Computed values

At the r2SCAN+rVV10 level, RbGdZnSe3 (Cmcm) shows a magnetic moment of 0.00 μB per atom. At the DFT (r2SCAN) level, TiFeNiGa (F-43m) shows a volume of 12.5 Å³ per atom. At the hybrid DFT (HSE06) level, NaAlSiC<sub>2</sub> (P3m1) shows a volume of 12.2 Å³ per atom. According to DFT (r2SCAN), Cs2ReI6 (Fm-3m) has a volume of 43.8 Å³ per atom. At the r2SCAN+rVV10 level, Cs2Co3S4 (Ibam) shows a density of 4.41 g/cm³, an energy above competing phases of -46 meV/atom and a cohesive energy of 4.07 eV/atom. According to HSEsol, Li<sub>2</sub>ZnSiSe<sub>4</sub> (Pmn2<sub>1</sub>) has a magnetic moment of 0.00 μB per atom. According to DFT (r2SCAN), Hf2InC MAX phase (P63/mmc) has a calculated band gap of 0.00 eV. When it is measured, the band gap is 0 eV (211 MAX phase, a metal, no gap). At the hybrid DFT (HSE06) level, Cs<sub>2</sub>Tl<sub>3</sub>I<sub>7</sub> (Amm2) shows a calculated band gap of 1.02 eV. At the hybrid DFT (HSE06) level, Cs<sub>2</sub>KAsF<sub>6</sub> (Fm-3m) shows a calculated band gap of 5.97 eV. According to DFT (r2SCAN), Re<sub>7</sub>B<sub>3</sub> (P6<sub>3</sub>mc) has a bulk modulus of 389 GPa. As measured, it has a bulk modulus of 390 GPa (high-pressure X-ray diffraction). At the r2SCAN+rVV10 level, KCuMnSe<sub>2</sub> (I-4m2) shows a density of 4.71 g/cm³, an energy above competing phases of -20 meV/atom and a cohesive energy of 3.73 eV/atom. According to r2SCAN+rVV10, GdBiO2Br2 (P4mm) has a calculated least direct gap of 3.09 eV. According to DFT (r2SCAN), EuPdGe (P2<sub>1</sub>/c) has a largest atomic moment of 6.77 μB, a magnetisation of 1.23 T, a size of the spin polarisation at Fermi level of 50 % and a lead of parallel spins over the best other order of 2 meV per magnetic atom. At the DFT-PBE level, YbWO<sub>4</sub> (I4<sub>1</sub>/amd) shows a volume of 15.3 Å³ per atom. According to r2SCAN+rVV10, TlMn<sub>3</sub>O<sub>6</sub> (C2/m) has a volume of 14.1 Å³ per atom. At the DFT (r2SCAN) level, IrZnGe (P4/nmm) shows a formation energy of -0.25 eV per atom.